Zn4SrSi3 (P4/mmm), using the CaZn4Si3 cell parameters by AM05 => DOS within ~0.2 eV of EF 0.208 states/eV per atom
Cu2ZnSiS2Se2 (Fmm2), -1% biaxial strain in the (001) plane by DFT-PBEsol (remark: without LO-TO splitting) => top zone-centre optical mode 459 cm-1
NiLaCa2Sr (P4/mmm) by DFT-HSE06 (remark: without LO-TO splitting) => top zone-centre optical mode 180 cm-1
NaCd2InSe2S2 (Fmm2) by DFT-PBEsol => me* 0.14 m_e
1T-HfSe2 (P-3m1) by DFT (LDA) => lowest optical phonon frequency at Γ (imaginary shown as negative) 94.09 cm-1
AgCu (P6/mmm), using the CuIn cell parameters by PET-OMat-S (machine-learned potential) => lowest optical phonon frequency at Γ (imaginary shown as negative) -37.38 cm-1
TaPd2 (Cmcm) by DFT (LDA) => DOS within ~0.2 eV of EF 0.634 states/eV per atom
Pb2SrSe3 (P-3m1) by DFT-PBEsol => formation energy -1.03 eV atom⁻¹